[r²SCAN + T-matrix and Boltzmann transport] rhombohedral ZnInGaO4 (space group R3m), substitutional erbium on the indium site, direction-averaged, ordered cell, neutral charge state (remark: this method missed its lab check; the real, disordered material conducts heat much less well): lattice contribution to the thermal conductivity at 300 K with 1 × 10¹⁷ defects per cm³ = 24.8 W/m·K, phonon thermal conductivity at 300 K and a defect density of 1 × 10¹⁸ cm⁻³ = 24.7 W/m·K, lattice thermal conductivity at 300 K for a defect concentration of 1 × 10¹⁹ cm⁻³ = 24.3 W/m·K, lattice thermal conductivity at 300 K for a defect concentration of 1 × 10²⁰ cm⁻³ = 22.1 W/m·K, lattice thermal conductivity (LTC) with 1 × 10^21 defects/cm^3 at T = 300 K = 16.0 W/m·K
[r²SCAN+rVV10] bare Ru(0001), reaction Hf(NMe2)4 → Hf(NMe2)3* + NMe2* (Hf(NMe2)4 = tetrakis(dimethylamido)hafnium) at a full inhibitor layer of diethyl sulfide (bound by Et2S → C2H5S* + C2H5*; 2.5 per nm²), less one molecule per cell,, 1.57 nm² cell (remark: not checked against measurements; the inhibitors move aside, over an unknown barrier): E(adsorbed products) − E(separated reactants) = -1.19 eV
[r²SCAN+rVV10] amorphous HfO₂ film surface with an areal OH density of 6.7/nm², methanesulfonic acid adsorbed, 1.19 nm² cell (remark: one patch of a glass that a learned potential made): shortest adsorbate–surface H–O distance (H of the adsorbate, O of the surface) = 1.44 angstrom, shortest adsorbate–surface O–H distance (O of the adsorbate, H of the surface) = 2.26 angstrom, max. Δd/d0 of the molecule's O-H bonds on adsorption = 9 %, sum of the Bader net atomic charges over the adsorbed molecule = -0.08 e
[rev-vdW-DF2] acac* + CH₃CH₂OH* → Hacac* + CH₃CH₂O* on Mo(110), Hacac: acetylacetone (enol), acac: acetylacetonate (remark: this method missed its lab check; a lower minimum lies just before the saddle): ΔE‡ from the separately adsorbed reactants = 0.16 eV
[r²SCAN+rVV10] α-cristobalite SiO2(101) with 4.9 single silanols per nm², reaction O-InMe2* + NH2 → O-InMe(CH2)* + NH3 (hydrogen abstraction by a radical; following O-H* + InMe3 → O-InMe2* + CH4; the grafted In is bonded to one O and one OH of the surface), 1.63 nm² cell (remark: not checked against measurements): energy of reaction ΔEr (reactants and products both separated) = -0.24 eV, ΔE_rxn from separated reactants to products still adsorbed on the surface = -0.47 eV, energy cost of releasing the product molecule from the surface into the gas phase = 0.23 eV
[r²SCAN+rVV10] Sn-doped polar orthorhombic (Pca2_1) ZrO₂ with Sn on 6.25% of the cation sites and uncompensated vacancies on 1.56% of the O sites, stress-free, one quasi-random Zr30Sn2O63 cell, uniform polarization reversal with oxygen crossing the cation planes, through Pbcm (remark: this method missed its lab check; real films switch at far lower fields): homogeneous-switching coercive field from the path's steepest slope, forward = 12.5 MV/cm, intrinsic coercive field for backward switching, from the steepest slope of the energy path = 12.4 MV/cm
[transition-state theory on HSE06-D3(BJ)//r²SCAN+rVV10] amorphous Al₂O₃ film surface with an areal OH density of 7.2/nm², tricarbonyl(trimethylenemethane)ruthenium adsorbed on a full inhibitor layer of acetylacetone (enol) (bound by Hacac + OH* → C5H7O2* + H2O; 3.6 per nm²), 1.11 nm² cell, gas at 10 Pa (remark: not checked against measurements; one patch of a glass that a learned potential made; the slab has a lower form; with estimated vibrations): log10 of the equilibrium site occupancy (fraction of sites) by the intact molecule at 250 °C, neglecting reactions = -8.9
[DD-RSH-CAM] 4H-carborundum, Ag substituting for Si (AgSi), on the 2b site with 4 C neighbours at a mean 1.89 Å (remark: less sure for a partly filled d or f shell): (0/+) CTL above the VBM = 0.47 eV, (0/+) CTL below the CBM = 2.86 eV, (-/0) CTL above the VBM = 1.65 eV, (-/0) CTL below the CBM = 1.69 eV, (2-/-) CTL above the VBM = 2.24 eV, (2-/-) CTL below the CBM = 1.09 eV
[r²SCAN+rVV10] SiH₂Cl₂ on Si(100)(2×1) with a single NH₂ and a single H on each dimer, the NH₂ groups aligned on one side of the row, coverage 0.85 per nm², intact (remark: at best metastable, as a reacted form is lower in r2SCAN+rVV10): min. d(Si–N), adsorbate Si to surface N = 2.11 angstrom, largest Δr(Si–Cl) upon adsorption = 0.135 angstrom, largest Δr(Si–H) upon adsorption = 0.008 angstrom